{"formula": "OH-terminated amorphous InGaZnO₄ (6.9 OH nm⁻²)", "case": "gain peak (mostly the torsion of OH bonded to Mo) in the infrared difference spectrum (after less before, reacting groups only, field normal to the surface, 20 cm-1 line width) of the step O-MoO2Cl* + H2O → O-MoO2(OH)* + HCl (earlier: MoO2Cl2 binds at O-H and loses Cl as HCl), A_cell = 1.2 nm²", "xc": "r2SCAN+rVV10", "remark": "such values missed their lab check in r2SCAN+rVV10; one small patch, and a learned potential made the glass; the product may have lower forms", "harmonic wavenumber [cm-1]": 1278}
{"formula": "Si(100)-(2×1), with one H on each dimer atom", "case": "etch step (*Si)2(*SiH)Si• + CHF3(g) → (*Si)2(*SiH)SiF + CHF2(g) (the dangling bond taking F from CHF3), 1.18 nm² cell", "xc": "RPBE//r2SCAN+rVV10", "remark": "r2SCAN+rVV10 missed its lab check on barriers; semilocal DFT tends to lower or remove radicals' barriers", "activation barrier (from the adsorbed state) [eV]": 1.00, "transition-state energy (relative to the separated reactants) [eV]": 1.17, "reverse barrier (from the adsorbed products) [eV]": 1.31, "overall barrier (largest rise from any state to a later one, desorption included) [eV]": 1.17}
{"formula": "pristine AlN (10-10) facet", "case": "O atom (bonded to C, and to Al of the surface) of intact adsorbed hexafluoroacetylacetone (enol), adsorbed at an areal density of 1.08/nm²", "xc": "r2SCAN+rVV10", "remark": "at best metastable, as a reacted form is lower", "bond length O-C [Å]": 1.32, "bond length O-Al (to the surface) [Å]": 1.79, "height above the adsorbate-free surface's top heavy atom [Å]": 1.7}
{"formula": "gas-phase reaction SiH(CH₃)₃ + CH₃CH₂OH → SiH(CH₃)₂(OCH₂CH₃) + CH₄", "xc": "r2SCAN-D4//ωB97X-D3(BJ)", "remark": "the same calculation in ωB97M-V missed its lab check on activation energies", "activation enthalpy at 298 K (from separated reactants, singlet path) [kJ/mol]": 159.5}
{"formula": "(101) face of α-cristobalite (SiO₂) bearing 4.9 NH₂ per square nanometre", "case": "reaction N-H* + SiH(NMe2)3 → N-SiH(NMe2)2* + HNMe2 (first ligand exchange), lateral cell size 1.63 nm²", "xc": "RPBE//r2SCAN+rVV10", "remark": "r2SCAN+rVV10 missed its lab check on barriers; the surface is metastable, as it has a lower form", "activation barrier (from the adsorbed state) [eV]": 1.65, "transition-state energy (relative to the separated reactants) [eV]": 2.14, "reverse barrier (from the adsorbed products) [eV]": 1.60, "overall barrier (largest rise from any state to a later one, desorption included) [eV]": 2.14}
{"formula": "CuAu-ordered AlAs₂Ga", "case": "vanadium-on-Ga substitution, ordered alloy", "xc": "DD-RSH-CAM", "remark": "less sure for a partly filled d or f shell; this method missed its lab check", "transition level above valence band (0/-1) [eV]": 1.30, "transition level below conduction band (0/-1) [eV]": 0.71}
{"formula": "CTi", "sg": "Fm-3m", "case": "Rh diffusion via vacancies, C-site substitutional–vacancy pair, vacancy also on the C site", "xc": "optB86b-vdW on r2SCAN geometries", "remark": "not checked against measurements", "solute-vacancy binding energy (positive if they attract) [eV]": 0.47}
{"formula": "hydroxylated hexagonal La₂O₃(0001) surface at a coverage of 10.0 OH nm⁻²", "case": "Cl atom (in Cl5Si2; bonded to Si; accepting an H bond from O; one of 4 alike) of the adsorbed product of the step O-H* + Si2Cl6 → O-Si(SiCl3)Cl2* + HCl (SiCl3 = trichlorosilyl), adsorbed at an areal density of 0.83/nm²", "xc": "HSE06 ΔSCF on r2SCAN+rVV10 geometries", "remark": "its lab check passed, but had no case like this; one of several forms of this termination; the surface is metastable, as it has a lower form; the product may have lower forms; a little less sure, as it converged slowly", "core-level Cl 2p3/2 binding energy (from the vacuum level of the adsorbate-free surface, calibrated to one measured line) [eV]": 203.11}
{"formula": "amorphous In-Ga oxide (In:Ga = 2:1)", "case": "O atom (bonded to 2 In and 2 Ga; 2.29 Å from the defect) at an O vacancy (charge +2; the missing O was bonded to 1 In and 2 Ga; nearest metals Ga at 2.1 Å, In at 2.2 Å, Ga at 2.6 Å, Ga at 2.8 Å and In at 3.6 Å)", "xc": "DFT (r2SCAN)", "remark": "not checked against measurements; a learned potential made the glass; includes a lasting rearrangement of the glass; without the cell's charged background, about 0.2 eV higher per unit of positive charge; with the core hole its sign may differ", "initial-state O 1s binding-energy shift (relative to its element's mean in the defect-free film) [eV]": 0.50, "initial-state O 1s binding-energy shift (relative to the same atom without the defect) [eV]": 0.57}
{"formula": "amorphous Ta₂O₅ surface at a coverage of 4.7 OH per nm²", "case": "surface O atom (bonded to H and Ta, and to Hf of the adsorbate; donating an H bond to O; 1.1 Å below the adsorbate-free surface's top heavy atom) beside the adsorbed product of the step O-Hf(NEtMe)3* + H2O → O-Hf(NEtMe)2(OH)* + HNEtMe (earlier: Hf(NEtMe)4 binds at O-H and loses NEtMe as HNEtMe), adsorbed at an areal density of 0.79/nm²", "xc": "r2SCAN+rVV10", "remark": "one small patch, and a learned potential made the glass; the surface is metastable, as it has a lower form; the product may have lower forms", "bond length O-H [Å]": 0.97, "bond length O-Ta [Å]": 2.08, "bond length O-Hf (to the adsorbate) [Å]": 2.15, "hydrogen-bond length from H to its acceptor (donated to O) [Å]": 2.18}
{"formula": "C-type O₃Y₂", "case": "Si-on-Y substitution, charge +2, spin 1/2, on the Y site with 6 O at a mean 2.28 Å, about C1 symmetry, nucleus: Y with 6 O at 2.19 to 2.43 Å, 2.31 Å from the atom with the most spin", "xc": "r2SCAN on HSE06 geometries", "remark": "the isotropic part lacks core polarization", "isotropic ⁸⁹Y hyperfine coupling a [MHz]": 5.13, "axial ⁸⁹Y hyperfine coupling b (A∥ = a + 2b) [MHz]": 0.22}
{"formula": "acetic acid adsorbed on GaN(10-10), with one NH2 on each top Ga and one H on each top N", "case": "coverage 1.01 per nm², reacted: split into C2H3O2 (unbound) and H (on N), 1 O-H bond opened", "xc": "r2SCAN+rVV10", "remark": "not checked against measurements; other products may be lower", "reactive adsorption energy from the gas (negative if exothermic) [eV]": -1.27}
{"formula": "AlAs", "sg": "F-43m", "case": "Zn_i at the As-terminated core of the 30° Shockley partial, Burgers vector 1/6⟨112⟩, line along ⟨110⟩, glide plane (111), core structure: glide set, with its core atoms paired along the line, one defect per 16.1 Å of line", "xc": "HSE06 on r2SCAN geometries", "remark": "not checked against measurements", "most stable charge state (at the core, Fermi level at mid-gap) [e]": 0.00, "most stable charge state (in the bulk, Fermi level at mid-gap) [e]": 2, "transition level above the bulk valence band (+2/0, in the bulk) [eV]": 1.34}
{"formula": "amorphous indium-gallium oxide (1:1 In:Ga)", "case": "O atom (neighbours Ga at 1.85 Å (which has 4 O), Ga at 1.89 Å (4 O), In at 2.15 Å (3 O); 3.87 Å from the defect) at an O vacancy holding one H (charge 0; as H on metal; the missing O was bonded to 3 In and 1 Ga; nearest metals Ga at 2.1 Å, In at 2.5 Å, In at 2.7 Å, In at 3.2 Å and In at 3.2 Å)", "xc": "DFT (r2SCAN)", "remark": "not checked against measurements; a learned potential made the glass; this form is never the stable one in HSE06", "isotropic ¹⁷O hyperfine coupling [MHz]": -49.7, "principal ¹⁷O hyperfine value (smallest in size) [MHz]": -39.7, "principal ¹⁷O hyperfine value (middle in size) [MHz]": -40.2, "principal ¹⁷O hyperfine value (largest in size) [MHz]": -69.2}
{"formula": "clean Al(100) + 9.4 F/nm²", "case": "recoil ejection of AlF from the surface, centre-of-mass kick of 10.63 eV on AlF along the outward normal, anchored by 4 Al-F bonds, Al 2.09 Å under the highest atom, 1.27 nm² cell, 0 K, one trajectory, fragment defined as the kicked atoms plus attached ligands, excluding any that came off", "xc": "r2SCAN molecular dynamics", "remark": "may be off, as the trajectory didn't conserve energy well", "rise of the departing fragment (at 8.11 fs) [Å]": 0.53, "rise of the departing fragment (at 16.87 fs) [Å]": 1.02, "rise of the departing fragment (at 27.41 fs) [Å]": 1.50, "rise of the departing fragment (at 40.27 fs) [Å]": 2.01, "rise of the departing fragment (at 56.7 fs) [Å]": 2.57, "rise of the departing fragment (at 73.41 fs) [Å]": 3.03}
{"formula": "a-In–Ga–Zn–O with cation ratio In:Ga:Zn = 4:1:1", "case": "Ga atom (with a share of the trapped electrons; neighbours O at 1.87, 1.88 and 1.96 Å; nearest metal Zn at 2.49 Å; 1.74 Å from the defect) at an O vacancy (charge 0; the missing O was bonded to 2 In, 1 Ga and 1 Zn; nearest metals Zn at 1.7 Å, Ga at 1.7 Å, In at 2.4 Å, In at 2.4 Å and Ga at 3.3 Å)", "xc": "HSE06 ΔSCF on r2SCAN geometries", "remark": "not checked against measurements; a learned potential made the glass", "core-level Ga 2p binding-energy shift (relative to its element's mean in the defect-free film) [eV]": -0.65}
{"formula": "Σ81 (778)[1-10] symmetric tilt grain boundary in bcc Ta", "xc": "LAK + Landauer transport", "remark": "the same calculation in r2SCAN missed its lab check; a lower structure may exist; may depend on the cell's size", "specific resistance [fΩ m²]": 1.27, "mean electron reflection probability [%]": 67.4, "Landauer conductance per area [×10¹⁵ S/m²]": 0.5327}
{"formula": "amorphous gallium-zinc oxide (2:1 Ga:Zn)", "case": "Ga atom (bonded to 5 O at 1.87 to 2.00 Å), defect-free, melt-quenched sample 5", "xc": "HSE06 on r2SCAN geometries", "remark": "such values missed their lab check; a learned potential made the glass", "quadrupole coupling C_Q of ⁷¹Ga [MHz]": 18.1}
{"formula": "the reaction ZrCpCl3(g) + 2 SiH3CH3(g) → ZrSi2(s) + CpH(g) + 2 CH4(g) + 3 HCl(g)", "xc": "optB88-vdW//rev-vdW-DF2", "remark": "this method missed its lab check, putting depositions too far uphill", "electronic reaction energy [eV]": 3.22, "reaction free energy with each gas at 1 bar (200 °C) [eV]": 1.70, "reaction free energy with each gas at 1 bar (300 °C) [eV]": 1.37, "reaction free energy with each gas at 1 bar (400 °C) [eV]": 1.04}
{"formula": "a-In–Ga–Zn–O with cation ratio In:Ga:Zn = 2:3:1", "case": "O atom (bonded to 2 Ga and 1 Zn; 2.94 Å from the defect) at an O vacancy holding one H (charge -1; as H on metal; the missing O was bonded to 3 In and 1 Ga; nearest metals Ga at 2.0 Å, In at 2.3 Å, In at 2.3 Å, In at 2.4 Å and Ga at 2.8 Å)", "xc": "HSE06 on r2SCAN geometries", "remark": "such values missed their lab check; a learned potential made the glass; it may ionize in a larger cell; metals trap two of the electrons, and in HSE06 such forms are almost never as stable as charge +1; includes a lasting rearrangement of the glass", "quadrupole coupling C_Q of ¹⁷O [MHz]": 5.96}
{"formula": "p(2×2) asymmetric-dimer phase of clean Si₀.₅Ge₀.₅(100)", "case": "W atom (in F5W; bonded to 5 F, and to 2 Ge of the surface) of reacted WF6 (split into F5W (on Ge and Si) and F (on Si)), adsorbed at an areal density of 0.82/nm²", "xc": "r2SCAN ΔSCF on r2SCAN+rVV10 geometries", "remark": "its lab check passed, but had no case like this; one random arrangement of the alloy; its calibration, in a metal, may not carry over; other products may be lower; less sure, as electrons probably drifted into a level that the hole pulls down; less sure for a transition metal in a compound", "core-level W 4f7/2 binding energy (from the vacuum level of the adsorbate-free surface, calibrated to one measured line) [eV]": 39.63}
{"formula": "single silver adatom on a bare MgO(100) surface", "xc": "transition-state theory on r2SCAN+rVV10", "remark": "this method missed its lab check on barriers", "rate per path of hopping in the easiest direction (25 °C) [s⁻¹]": 1.4e+09, "rate per path of hopping in the easiest direction (100 °C) [s⁻¹]": 4.7e+09, "rate per path of hopping in the easiest direction (250 °C) [s⁻¹]": 1.9e+10}
{"formula": "a-Na₂Si₂O₅", "case": "one N2 molecule, site of lowest insertion energy in one supercell, nearest atom of the unperturbed glass 2.44 Å from its center, tightest contact N–Na 2.48 Å", "xc": "PBE0-D3(BJ) on r2SCAN+rVV10 geometries", "remark": "not checked against measurements; a learned potential made the glass", "solution energy (from the free gas, negative if bound) [eV]": -0.03}
{"formula": "gas-phase dissociation Cu(OH)(iPr-amd) → Cu(OH) + iPr-amd", "case": "iPr-amd: N,N'-diisopropylacetamidinato", "xc": "r2SCAN-D4//ωB97X-D3(BJ)", "remark": "not checked against measurements", "bond dissociation energy at 0 K [eV]": 3.08}
{"formula": "Ni(iPr-amd)2 adsorbed on Al-terminated Ni2Al3(10-11)", "case": "iPr-amd: N,N'-diisopropylacetamidinate", "xc": "detailed balance with unit sticking on RPBE//rev-vdW-DF2", "remark": "the same calculation in rev-vdW-DF2 missed its lab check on binding energies; some starts fell apart, so it may be short-lived", "log10 of the desorption rate constant in s⁻¹ (200 °C)": 0.9, "log10 of the desorption rate constant in s⁻¹ (300 °C)": 4.7, "log10 of the desorption rate constant in s⁻¹ (400 °C)": 7.3}
{"formula": "clean InP(110) surface", "case": "reaction Zn(C2H5)2(g) → ZnC2H5* + C2H5* (dissociative adsorption; ZnC2H5 goes to the P atom and C2H5 to the In atom) at two top atoms that face each other across a trough (bare In and bare P), lateral cell size 1.47 nm²", "xc": "r2SCAN+rVV10", "length of the new Zn-P bond in the product [Å]": 2.27, "length of the new C-In bond in the product [Å]": 2.22}
{"formula": "zinc-blende CSi", "case": "N-on-C substitution adjacent to a B-on-Si substitution, 3C polytype, charge 0, C3v symmetry, atom: the defect's B, with 3 C as neighbours", "xc": "PBEsol at r2SCAN's lattice", "single-atom (Einstein) wavenumber (stiffest axis, with all other atoms held) [cm-1]": 729}
{"formula": "amorphous indium-zinc oxide (2:1 In:Zn)", "case": "O atom (neighbours In at 2.13 Å (which has 6 O), In at 2.13 Å (4 O), In at 2.17 Å (5 O), In at 2.39 Å (6 O); 2.36 Å from the defect) at an O vacancy (charge 0; the missing O was bonded to 3 In; nearest metals In at 1.6 Å, In at 2.0 Å, In at 2.1 Å, Zn at 3.6 Å and Zn at 3.6 Å), broadened by 1 eV, energy scale aligned to the experimental peak of ZnO", "xc": "r2SCAN with a full core hole", "remark": "such values missed their lab check; a learned potential made the glass", "onset of the O K-edge absorption (where the cross-section reaches 0.25 Mb) [eV]": 530.73, "centroid of the O K-edge absorption (over 528 to 548 eV) [eV]": 538.09, "peak energy of the O K-edge absorption (1st of 2 peaks) [eV]": 534.2, "peak energy of the O K-edge absorption (2nd of 2 peaks) [eV]": 538.7}
{"formula": "amorphous indium-gallium oxide (3:1 In:Ga)", "case": "H atom (neighbours In at 1.87 Å (which has 6 O), In at 2.14 Å (5 O); nearest O at 2.44 and 2.59 Å; H at 2.20 Å) at an O vacancy holding two H (charge 0; as two H on metals; the missing O was bonded to 3 In and 1 Ga; nearest metals In at 2.1 Å, Ga at 2.2 Å, In at 2.3 Å, In at 2.4 Å and In at 3.3 Å)", "xc": "HSE06 on r2SCAN geometries", "remark": "such values missed their lab check, which had only other elements; a learned potential made the glass", "quadrupole coupling C_Q of ²H [MHz]": 0.033, "field-gradient asymmetry η": 0.64}
{"formula": "one F atom on free-standing graphene with a six-atom hole (one ring) whose 6 rim atoms each carry one F", "case": "at its landing site", "xc": "r2SCAN+rVV10", "harmonic wavenumber of the guest with the sheet held still (highest mode) [cm-1]": 634, "harmonic wavenumber of the guest with the sheet held still (2nd highest mode) [cm-1]": 316, "harmonic wavenumber of the guest with the sheet held still (3rd highest mode) [cm-1]": 309}
{"formula": "Ta in place of one N atom 2.1 Å below the TiN(100) surface", "case": "Ta relaxes off the site", "xc": "RPBE on rescaled rev-vdW-DF2 geometries", "remark": "the same calculation in rev-vdW-DF2 missed its lab check on pure metals; metastable, as a structure with a displaced host atom lies over 1 eV lower", "substitution energy (Ta taken from solid Ta, N returned to gaseous NH3 minus 3/2 H2) [eV]": 10.87, "segregation energy (from the like site 4.3 Å deep, negative if this site is favored) [eV]": 0.42}
{"formula": "Ru(0001)-(2×2) with 0.25 ML of O in hcp sites", "case": "surface Ru atom (bonded to H, O and 9 Ru, and to O of the adsorbate; 1.1 Å below the adsorbate-free surface's top heavy atom) beside the adsorbed product of the step MeOH → OMe* + H* (MeOH dissociates at a bond to H), adsorbed at an areal density of 0.99/nm²", "xc": "PBEsol ΔSCF on r2SCAN+rVV10 geometries", "remark": "the product may have lower forms", "core-level Ru 3d5/2 binding energy (from the Fermi level, calibrated to one measured line) [eV]": 280.25, "core-level Ru 3d5/2 binding-energy shift (relative to the substrate's own line) [eV]": 0.25}